C22H18Cl4O4 in C2/m; r²SCAN+rVV10; electron density of states mass: 4.3 m_e; effective density of conduction states at 300 K: 2.2e+20 per cm³; distance to the next conduction band: 2.62 eV; hole mass: 1.0 m_e; hole density of states mass: 4.9 m_e; effective density of valence states at 300 K: 2.7e+20 per cm³
SbTeCl in P63mc; r²SCAN+rVV10; electron density of states mass: 0.24 m_e; effective density of conduction states at 300 K: 2.9e+18 per cm³; distance to the next conduction band: 0.26 eV; hole mass: 0.70 m_e; hole density of states mass: 0.96 m_e; effective density of valence states at 300 K: 2.3e+19 per cm³
Ti3CuLa2O10 in I-4m2; r²SCAN; electron density of states mass: 4.7 m_e; effective density of conduction states at 300 K: 2.6e+20 per cm³; distance to the next conduction band of its spin: 1.67 eV; hole mass: 2.5 m_e; hole density of states mass: 4.2 m_e; effective density of valence states at 300 K: 2.1e+20 per cm³
C8H16N2NiS2 in C2/c; r²SCAN+rVV10; electron density of states mass: 16 m_e; effective density of conduction states at 300 K: 1.6e+21 per cm³; distance to the next conduction band: 0.00 eV; hole mass: 17 m_e; hole density of states mass: 13 m_e; effective density of valence states at 300 K: 1.2e+21 per cm³
tetragonal RbH2PO4; r²SCAN; electron density of states mass: 0.50 m_e; effective density of conduction states at 300 K: 8.8e+18 per cm³; distance to the next conduction band: 1.96 eV; hole mass: 14 m_e; hole density of states mass: 20 m_e; effective density of valence states at 300 K: 2.3e+21 per cm³
FeCu2F9 in P-3m1; r²SCAN+U; electron density of states mass: 4.7 m_e; effective density of conduction states at 300 K: 2.6e+20 per cm³; distance to the next conduction band of its spin: 0.19 eV; hole mass: 1.3 m_e; hole density of states mass: 9.1 m_e; effective density of valence states at 300 K: 6.9e+20 per cm³
Fe2Ba2OS2F2 in I4/mmm; r²SCAN; electron density of states mass: 16 m_e; effective density of conduction states at 300 K: 1.6e+21 per cm³; distance to the next conduction band of its spin: 0.57 eV; hole mass: 5.9 m_e; hole density of states mass: 6.9 m_e; effective density of valence states at 300 K: 4.5e+20 per cm³
SnS in P3m1; r²SCAN+rVV10; electron density of states mass: 0.63 m_e; effective density of conduction states at 300 K: 1.3e+19 per cm³; distance to the next conduction band: 4.28 eV; hole mass: 0.49 m_e; hole density of states mass: 1.3 m_e; effective density of valence states at 300 K: 3.5e+19 per cm³ [measured: SnS (orthorhombic, Pnma): hole mass = 0.95 m_e (density-of-states)]
Be2AcLiH8 in P-3; r²SCAN; electron density of states mass: 2.3 m_e; effective density of conduction states at 300 K: 8.6e+19 per cm³; distance to the next conduction band: 0.00 eV; hole mass: 1.4 m_e; hole density of states mass: 4.9 m_e; effective density of valence states at 300 K: 2.7e+20 per cm³
CrLiRbCl6 in C2; r²SCAN+U+rVV10; electron density of states mass: 2.1 m_e; effective density of conduction states at 300 K: 7.5e+19 per cm³; distance to the next conduction band of its spin: 2.25 eV; distance to the conduction bottom of the other spin: 2.56 eV; hole mass: 6.0 m_e; hole density of states mass: 4.8 m_e
PbHg2S2I2 in P4/mbm; r²SCAN+rVV10; electron density of states mass: 0.31 m_e; effective density of conduction states at 300 K: 4.3e+18 per cm³; distance to the next conduction band: 0.17 eV; hole mass: 1.7 m_e; hole density of states mass: 3.5 m_e; effective density of valence states at 300 K: 1.6e+20 per cm³
MoLi3O4 in Pmmn; r²SCAN+U; electron density of states mass: 4.4 m_e; effective density of conduction states at 300 K: 2.3e+20 per cm³; distance to the next conduction band of its spin: 0.24 eV; hole mass: 8.4 m_e; hole density of states mass: 11 m_e; effective density of valence states at 300 K: 8.6e+20 per cm³
PbRb6Cl8 in R-3; r²SCAN+rVV10; electron density of states mass: 6.3 m_e; effective density of conduction states at 300 K: 3.9e+20 per cm³; distance to the next conduction band: 0.08 eV; hole mass: 20 m_e; hole density of states mass: 10 m_e; effective density of valence states at 300 K: 8.3e+20 per cm³
Ba2BiVO6 in Cmc21; r²SCAN; electron density of states mass: 2.5 m_e; effective density of conduction states at 300 K: 1e+20 per cm³; distance to the next conduction band: 0.15 eV; hole mass: 5.0 m_e; hole density of states mass: 6.9 m_e; effective density of valence states at 300 K: 4.5e+20 per cm³
Cs5As2Br2 in Cmce; r²SCAN+rVV10; electron density of states mass: 3.7 m_e; effective density of conduction states at 300 K: 1.8e+20 per cm³; distance to the next conduction band of its spin: 0.00 eV; hole density of states mass: 13 m_e; effective density of valence states at 300 K: 1.2e+21 per cm³; distance to the next valence band of its spin: 0.00 eV
NpTlNaBr6 in P-31c; r²SCAN+rVV10; electron density of states mass: 13 m_e; effective density of conduction states at 300 K: 1.1e+21 per cm³; distance to the next conduction band of its spin: 0.00 eV; distance to the conduction bottom of the other spin: 0.62 eV; hole mass: 2.1 m_e; hole density of states mass: 1.1 m_e